Task: estimate the GFN1-xTB (tight binding) result for ordered NbWS2.5Te0.5Se (Pm) (remark: doubtful: it relaxed to a cell whose proportions differ from the given one's by over 8%).
Answer: bulk modulus 66 GPa

Task: estimate the DFT-PBEsol result for the (100) surface of RuB2 (Pmmn) (8.5 Å film).
Answer: work function 5.11 eV

Task: estimate the SevenNet-l3i5 (machine-learned potential) result for VTl2CS (P-6m2).
Answer: lowest optical phonon at the zone centre (negative if imaginary) 39.47 cm⁻¹

Q: What does WC give for a V_O^{0} center (next to 1 O, 2 Si and 1 Sn) in ordered Sn0.25Si0.75O2 (Cmmm) (24-atom supercell, referenced to the pure elements) (remark: doubtful: it includes the strain energy of another functional's geometry)?
A: The formation energy is 3.79 eV.

Task: estimate the DFT (LDA) result for a two-dimensional structure of 2H-gallium monosulfide (2L) (remark: doubtful).
Answer: mean electron effective mass 0.20 m_e

Q: What does MACE-MPA-0 (machine-learned potential) give for a Sn_Al center in ordered Ga0.5Al0.5P0.5As0.5 (R3m) (1/7 substitution)?
A: The substitution energy is 1.00 eV.

Q: What does DFT-PBEsol give for InNi2Sb (Pmn21)?
A: The lowest optical phonon at the zone centre (negative if imaginary) is 85.32 cm⁻¹.

Task: estimate the HSEsol result for a Sb_Si center in Mg2SiO4 (dimagnesium silicate) (Fd-3m) (1/4 substitution) (remark: doubtful).
Answer: net spin moment of the cell 0.500 μB and largest spin moment on one atom 0.106 μB

Q: What does DFT-PBE give for a (11-20) slab of NiCrTe2 (P-3m1) (6.0 Å thick) (remark: doubtful)?
A: The work function is 4.66 eV.

Q: What does DFT-PBEsol give for a Sb_Ge center (site 1 of 2) in Si3CGe2 (P3m1) (1/8 substitution)?
A: The lattice constant a is 3.668 Å, the lattice constant c is 9.106 Å, the mean distance from the doped site to its 4 nearest neighbours is 2.505 Å and the change in volume per atom is 2.392 %.

Task: estimate the vdW-DF-cx result for a (001) slab of rock-salt nickelous oxide (8.4 Å thick) (remark: not the ground state; doubtful).
Answer: spin polarisation near the Fermi level -11.02 %

Task: estimate the DFT-PBE result for a (010) slab of AgY2KO4 (C2/m) (8.6 Å thick).
Answer: electron affinity 1.79 eV

Task: estimate the PW91 result for a sheet of Bi2Sb2S3Te3.
Answer: electron affinity 4.84 eV

Task: estimate the vdW-DF-cx result for a (11-20) slab of ordered Cs0.5Rb0.5Cl0.5I0.5 (R3m) (10.2 Å thick).
Answer: electron affinity 1.12 eV

Task: estimate the DFT-HSE06 result for the (11-20) surface of Al2PAs (R3m) (7.9 Å film).
Answer: ionization energy 6.02 eV

Task: estimate the MACE-MPA-0 (machine-learned potential) result for a Si_i^{0} center in Ag2SrSi2 (I4/mmm) (25-atom supercell, referenced to the pure elements).
Answer: formation energy 2.40 eV